We ran r²SCAN on In2Ag2Cu4Au [#12] (remark: doubtful: the cell and its end members may not have kept one structure) and found that its alloy formation enthalpy from the C2/m parent compounds AuAg6In2 and AuCu6In2 is 38.60 meV/atom.